Calculated properties

TlIn7P8 (space group P-42m), (110) surface; the study of adsorption in HSE06 (starting from r2SCAN+rVV10's structures) (remark: on one of two sides that nearly tie); adsorption energy of O by HSE06 0.94 eV; adsorption energy of O less that of S by HSE06 0.98 eV
NaGdZn6V16O48 (space group P1), (101) surface; DFT-r2SCAN; surface energy 0.6 J/m2
fluorite-type NiSi2; DFT-r2SCAN; formation energy -0.4 eV/atom [expt.: formation enthalpy -94.2 kJ/mol, or -0.325 eV/atom (298 K)]
V2O5 (vanadium oxide) (space group P4mm), metal: Li, role: cathode, start: crystal; DFT-HSE06 (remark: the crystal is unstable); mean voltage with Li down to 1.5 V 2.99 V
Ho2LuRu2Si3 (holmium lutetium ruthenium silicide) (space group Cmcm); DFT-r2SCAN; volume 19 Å³/atom
Si2Se3S(1 1 0) (space group I212121); r2SCAN+rVV10 (remark: from the mean of two faces 0.3 eV apart); semilocal ionisation energy 6.22 eV; semilocal electron affinity 4.22 eV
Sc3Ti13C8 (space group P-3m1); DFT-r2SCAN; density 4.28 g/cm³; energy above competing phases 51 meV/atom; cohesive energy 6.28 eV/atom; states at Fermi level 0.48 per eV per atom
Sc2W7 (space group I4/mmm), (001) surface; r2SCAN+rVV10; work function 3.0 eV
Hf3Ge (hafnium germanide) (space group I-4), (0 0 1) face; DFT-r2SCAN; surface energy 2.0 J/m2
ScAlF6 (space group R-3); DFT-r2SCAN; electronic permittivity by r2SCAN 2.07
W6Sc2CsSi6N18 (space group C2/m); DFT-r2SCAN; shear modulus 44 GPa; Young's modulus 112 GPa
Sc-Mn-Al compound Sc2MnAl3 (space group R-3m), (01-12) face; DFT-r2SCAN; work function 3.8 eV